Calculated properties

CaSnI4 [C2/m] by r2SCAN+rVV10 → shear modulus G 7.7 GPa, Young's modulus 19.7 GPa, Poisson ratio 0.27, density 4.55 g cm⁻³, bulk modulus under hydrostatic loading 14.1 GPa, universal anisotropy factor A_U 1.2
K2(HCO3)F·H2O [P2_1/m] by r2SCAN → shear modulus G 7.8 GPa, Young's modulus 21.5 GPa, Poisson ratio 0.37, density 2.10 g cm⁻³, bulk modulus under hydrostatic loading 27.5 GPa, universal anisotropy factor A_U 6.3
MnFeCo2 [Imm2] by r2SCAN → shear modulus G 106 GPa, Young's modulus 265 GPa, Poisson ratio 0.24, density 8.06 g cm⁻³, bulk modulus under hydrostatic loading 173 GPa, universal anisotropy factor A_U 0.57
KSn [I4_1/acd] by r2SCAN → shear modulus G 9.2 GPa, Young's modulus 22.8 GPa, Poisson ratio 0.24, density 3.42 g cm⁻³, bulk modulus under hydrostatic loading 14.5 GPa, universal anisotropy factor A_U 0.08
CoFeRhO4 [P4_122] by r2SCAN+U → shear modulus G 57.4 GPa, Young's modulus 156 GPa, Poisson ratio 0.36, density 6.14 g cm⁻³, bulk modulus under hydrostatic loading 192 GPa, universal anisotropy factor A_U 0.18
Na2Si3O7·H2O [P2_1/c] by r2SCAN → shear modulus G 29.3 GPa, Young's modulus 71.4 GPa, Poisson ratio 0.22, density 2.35 g cm⁻³, bulk modulus under hydrostatic loading 41.4 GPa, universal anisotropy factor A_U 0.37
CoCuSn4 [P4/mmm] by r2SCAN → shear modulus G 35.7 GPa, Young's modulus 93.0 GPa, Poisson ratio 0.30, density 8.00 g cm⁻³, bulk modulus under hydrostatic loading 78.5 GPa, universal anisotropy factor A_U 0.19
Au2TaAl [P4mm] by r2SCAN → shear modulus G 52.2 GPa, Young's modulus 142 GPa, Poisson ratio 0.36, density 14.9 g cm⁻³, bulk modulus under hydrostatic loading 165 GPa, universal anisotropy factor A_U 0.35
cesium hexafluoroniobate [R-3] by r2SCAN → shear modulus G 7.0 GPa, Young's modulus 18.0 GPa, Poisson ratio 0.29, density 3.89 g cm⁻³, bulk modulus under hydrostatic loading 14.3 GPa, universal anisotropy factor A_U 3.1
MnScGaS4 [Pnma] by r2SCAN → shear modulus G 34.7 GPa, Young's modulus 89.7 GPa, Poisson ratio 0.29, density 3.43 g cm⁻³, bulk modulus under hydrostatic loading 70.7 GPa, universal anisotropy factor A_U 0.10
SrMg6In6 [Immm] by r2SCAN → shear modulus G 25.7 GPa, Young's modulus 64.1 GPa, Poisson ratio 0.25, density 4.80 g cm⁻³, bulk modulus under hydrostatic loading 42.0 GPa, universal anisotropy factor A_U 0.27
Pb2CdTeO6 [C2/c] by r2SCAN → shear modulus G 37.8 GPa, Young's modulus 102 GPa, Poisson ratio 0.35, density 8.83 g cm⁻³, bulk modulus under hydrostatic loading 111 GPa, universal anisotropy factor A_U 0.20 [measured: Pb2CdTeO6 (monoclinic): density 8.932 g/cm³ (calculated from X-ray cell)]
TaVSi4 [P2] by r2SCAN → shear modulus G 156 GPa, Young's modulus 368 GPa, Poisson ratio 0.18, density 7.04 g cm⁻³, bulk modulus under hydrostatic loading 189 GPa, universal anisotropy factor A_U 0.06
C12H12AgK5N2O22S4 [P-1] by r2SCAN+rVV10 → shear modulus G 13.2 GPa, Young's modulus 34.6 GPa, Poisson ratio 0.31, density 2.41 g cm⁻³, bulk modulus under hydrostatic loading 27.9 GPa, universal anisotropy factor A_U 1.2
Y4Pt3Cu [Pm] by r2SCAN → shear modulus G 32.5 GPa, Young's modulus 87.9 GPa, Poisson ratio 0.35, density 9.48 g cm⁻³, bulk modulus under hydrostatic loading 98.3 GPa, universal anisotropy factor A_U 0.30
C11H12ClFN2O2 [P-1] by r2SCAN+rVV10 → shear modulus G 6.6 GPa, Young's modulus 17.2 GPa, Poisson ratio 0.29, density 1.59 g cm⁻³, bulk modulus under hydrostatic loading 12.3 GPa, universal anisotropy factor A_U 7.8